DFT results

ordered Ba₀.₅Sr₀.₅TiO₃ (#123), superlattice with a 2 + 2 repeat / r2SCAN / density 5.588 g/cm³ / mean distance to the nearest neighbour 2.131 Å / lattice constant a 3.956 Å / lattice constant c 15.83 Å / mean distance from Ba to its 12 nearest neighbours 2.821 Å / mean distance from Sr to its 12 nearest neighbours 2.774 Å
In₄Al₂PNSb₄ (#115), superlattice with a 1 + 1 repeat / PBEsol / density 5.307 g/cm³ / mean distance to the nearest neighbour 2.537 Å / lattice constant a 4.261 Å / lattice constant c 18.02 Å / mean distance from N to its 4 nearest neighbours 2.319 Å / mean distance from P to its 4 nearest neighbours 2.568 Å
HfWN₂ (#187) / PBE / density 14.79 g/cm³ / mean distance to the nearest neighbour 2.195 Å / lattice constant a 2.965 Å / lattice constant c 5.755 Å / mean distance from W to its 6 nearest neighbours 2.152 Å
Pt₃SnPbTeS (#160), superlattice with a 2 + 2 repeat / PBE / density 10.97 g/cm³ / mean distance to the nearest neighbour 2.537 Å / lattice constant a 6.274 Å / lattice constant c 28.53 Å / mean distance from Pb to its 6 nearest neighbours 3.127 Å / mean distance from Sn to its 6 nearest neighbours 2.986 Å